Computed values

At the PBE+D3(BJ) level, Ta2SeS3 in P3m1 (remark: doubtful: the cell and its end members may not have kept one structure) shows an alloy formation enthalpy from the P-3m1 parent compounds TaSe2 and TaS2 of 3.957 meV/atom.